Computed values

formula; symmetry; system; functional; remark; result; measured
Ba2ZnReO6; Fm-3m; strontium on the barium site (SrBa), site fraction 1/8; PBEsol; doubtful: the moment doesn't fit the electron count, so bands are partly filled on this k-mesh; "total spin magnetic moment of the cell 3.845 μB; maximum spin magnetic moment on a single atom 0.475 μB"; -
NbO2; P-1; -; HSE06; -; calculated VBM–CBM gap 0.00 eV; NbO2 (I41/a): band gap = 0.88 eV
zinc titanium nitride (ZnTiN2); I-42d; neutral missing zinc atom (VZn), 40-atom simulation cell, with respect to the elemental phases; r²SCAN; -; energy of formation 5.51 eV; -
Na2BiInSe4; P2/m; neutral Bi-on-Na antisite (site 1 of 2), 32-atom cell; r²SCAN; -; "average outward movement of the atoms coordinating the defect site -0.080 angstrom; greatest distance moved by any host atom 0.142 angstrom"; -
bismuth selenobromide (BiSeBr); P3m1; sheet, thickness of 4 layers; TPSS; -; effective mass of electrons 0.26 m_0; -
Cu8In6Sn6BiSb3; Pm; -; r²SCAN; -; "mass density 7.772 g/cm^3; nearest-neighbor distance averaged over all atoms 2.739 angstrom; unit-cell edge length a 7.893 angstrom; b 4.519 angstrom; c-axis length 15.13 angstrom; conventional unit-cell parameter β 100.4 deg"; -
Hf4NbN4; I4/m; -; MACE-MPA-0 (machine-learned potential); -; "c44 109.7 GPa; Poisson's ratio (Voigt–Reuss–Hill average) 0.300; isotropic aggregate VP 5.648 km/s; transverse acoustic velocity vT in polycrystalline form 3.020 km/s; elastic Debye temperature θD 430.7 K"; -
NiGa3; P42/mnm; -; PBEsol; -; enthalpy of formation -0.22 eV/atom; -
FePd2Ni5 (100); I4/mmm; d_slab = 5.5 Å; HSE12s; -; vacuum work function 4.33 eV; -
SrCuTaS4; P21/m; palladium on the copper site (PdCu), site fraction 1/4; r²SCAN; -; energy of substitution 0.76 eV; -
Co4Ni (110); I4/m; d_slab = 11.6 Å; PET-OMat-S (machine-learned potential); -; specific surface energy 2.71 J m-2; -
SrAgCrSe3; P21/m; neutral missing strontium atom (VSr), 24-atom simulation cell, with respect to the elemental phases; r²SCAN; -; energy of formation 5.27 eV; -
D019 Ti3In; P63/mmc; Cd substituting for Ti, 1 in 18; r2SCAN+SOC; -; energy of substitution 0.53 eV; -
Au4Ag3Al; P4/mmm; (110) surface, 6.3 Å film; HSE06; -; calculated VBM–CBM gap 0.00 eV; -
Mg2Sc2Pd (110); I4/mmm; d_slab = 4.6 Å; PBEsol; -; specific surface energy 1.08 J m-2; -
Pb4SnSe5 (100); Immm; d_slab = 4.3 Å; AM05; doubtful: it includes the strain energy of another functional's geometry; specific surface energy 0.22 J m-2; -